## MnCoGe in P3m1, (0001) surface, ending in Mn over Co
r²SCAN results
work function: 3.6 eV

## MnIr5Al4(100) in P4/mmm, terminated by Mn0.5Al2.5 (out of MnAl4) over 5 Ir
r²SCAN results
work function: 3.8 eV

## LaSn2(001) in Cmmm, terminated by 3 Sn over La2Sn
r²SCAN results
work function: 4.7 eV

## ordered Ge0.75Si0.25(101) in P-4m2, terminated by GeSi over 2 Ge
r²SCAN results
work function: 5.0 eV

## CrNb3S6(0001) in P6_322, terminated by Cr over 3 S
r²SCAN results
work function: 3.2 eV

## Tm2Mo3Si4(001) in P2_1/c, terminated by Tm over 2 Si
r²SCAN results
work function: 3.6 eV

## ErRhSn in P-62m, (10-10) surface, ending in Er over Rh
r²SCAN results
work function: 3.7 eV

## Th6Mg23(111) in Fm-3m, terminated by 3 Th over 3 Mg
r²SCAN results
work function: 3.6 eV

## NaCl-type SnSb(111), terminated by Sn over Sb
r2SCAN+rVV10 results
work function: 4.5 eV

## Rh2WO6(100) in P4_2/mnm, terminated by 3 O over Rh2W
r²SCAN results
work function: 6.0 eV

## ErIrSi(101) in Pnma, terminated by Er2Si over Ir
r²SCAN results
work function: 3.0 eV

## Cu3AsO4(331) in P-43m, terminated by O over O, 2 Cu (out of Cu3As) and O
r²SCAN results
work function: 5.5 eV

## Cr2Te3(10-10) in P-31c, terminated by a half-occupied layer of Cr2Te4 over Cr3Te4
r²SCAN results
work function: 5.1 eV

## YAgSi in P-62m, (10-10) surface, ending in half a plane of Ag over Si
r²SCAN results
work function: 4.1 eV

## Sr6Mg23(110) in Fm-3m, terminated by a half-occupied layer of Mg over 2 Sr
r²SCAN results
work function: 3.2 eV

## YNi4Al8 in I4/mmm, (101) surface, ending in Al over Ni2Al2
r²SCAN results
work function: 4.4 eV